DFT results

When K3Li(SeO3)2 (P-3m1) is calculated with r2SCAN shifted to the HSE06 gap, the refractive index at 589 nm (across c) is 1.75 and the refractive index at 589 nm (along c) is 1.62.
We ran r²SCAN on Mg2Zr4Ti (Cmmm) and found that its mean Bader basin volume (Mg) is 20.1 Å³, its mean Bader basin volume (Zr) is 25.4 Å³ and its mean Bader basin volume (Ti) is 18.7 Å³.
When La3Rh2Sn4 (C2/m) is calculated with r²SCAN, the mean interband ε2 from 800 to 2500 nm is 28.
We ran r²SCAN on PdTiO4 (I41md) and found that its volume is 10.6 Å³ per atom.
When Sr2MgAg3Zn4 (P-4m2) is calculated with r²SCAN, the elastic constant (C11) is 63.1 GPa, the elastic constant (C12) is 38.2 GPa, the elastic constant (C13) is 49.3 GPa, the elastic constant (C33) is 74.9 GPa, the elastic constant (C44) is 20.2 GPa and the elastic constant (C66) is 15.1 GPa.
We ran r²SCAN on Sr2Pt4Al3Si (P-4m2) and found that its volume is 19.4 Å³ per atom.
We ran r²SCAN on LiGdPt4 (F-43m) and found that its site moments (Gd) is 7.07 μB.
When In2SiSeS2 (C2/m) is calculated with r2SCAN+rVV10, the mean Bader basin volume (In) is 28.6 Å³, the mean Bader basin volume (Si) is 6.3 Å³, the mean Bader basin volume (Se) is 33.0 Å³ and the mean Bader basin volume (S) is 30.1 Å³.
When Ag2SnF8 (C2/m) is calculated with r²SCAN, the shear modulus is 13.7 GPa, the Young's modulus is 37.4 GPa, the Poisson ratio is 0.36, the density is 5.24 g/cm³, the hydrostatic bulk modulus is 39.9 GPa and the universal anisotropy index is 6.4.
We ran r2SCAN+rVV10 on MnIrSe4 (P2/m) and found that its states at Fermi level with spin-orbit coupling is 0.37 per eV per atom.
We ran r²SCAN on Mg3Au2Zn2P4 (P-3m1) and found that its absorption of a small sphere in water (400 to 700 nm) is 7.2 μm²/μm³ and its absorption of a small sphere in water (700 to 1350 nm) is 3.8 μm²/μm³.
We ran r2SCAN+rVV10 on RbLiPm2Se4 (Cmcm) (remark: 4f levels left out) and found that its computed least direct gap is 1.84 eV.
We ran r2SCAN+rVV10 on C4H6BF4LiO2 (P212121) and found that its bulk over shear modulus is 2.10, its longitudinal sound speed is 3.24 km/s, its transverse sound speed is 1.75 km/s, its mean sound speed is 1.95 km/s, its Debye temperature is 275 K and its minimum lattice thermal conductivity is 0.84 W/(m K).
We ran r²SCAN on Pt2AuAl (P4/mmm) and found that its states at the Fermi level is 0.13 per eV per atom.
We ran r2SCAN+rVV10 on LiCaAcSe3 (P21/m) and found that its computed band gap is 1.84 eV.
When C6H7ClN2O2 (P-1) is calculated with r2SCAN+rVV10, the electrons per atom (filled shells, C 2p) is 2.8, the band centre from the valence band top (filled shells, C 2p) is -4.32 eV, the electrons per atom (filled shells, H 1s) is 0.6, the band centre from the valence band top (filled shells, H 1s) is -5.88 eV, the electrons per atom (filled shells, O 2p) is 4.4 and the band centre from the valence band top (filled shells, O 2p) is -2.99 eV.